Computed values

According to r²SCAN with HSE06 band edges, the Si(111)–Zr2Si interface, with segregated Zn (remark: this method failed its lab check) has a Schottky barrier Φ_n of 0.42 eV and a Schottky barrier Φ_p of 0.70 eV.
At the r²SCAN with HSE06 band edges level, Cu3Se2 on ZnTe(001) (remark: this method failed its lab check) shows a Schottky barrier Φ_n of 1.55 eV and a Schottky barrier Φ_p of 0.41 eV.
At the r²SCAN+rVV10 with HSE06 band edges level, a monoclinic Pd5B2(201) contact to hexagonal BaAl2O4(0001) (remark: this method failed a lab check: a barrier's change between two metals on one substrate) shows a Schottky barrier Φ_n of 2.49 eV and a Schottky barrier Φ_p of 3.14 eV.
At the r²SCAN+rVV10 with HSE06 band edges level, Imm2 Cu2GeTe3(010) on I-42d MgSiAs2(100) (remark: this method failed a lab check: a barrier's change between two metals on one substrate) shows a Schottky barrier Φ_n of 1.15 eV and a Schottky barrier Φ_p of 0.61 eV.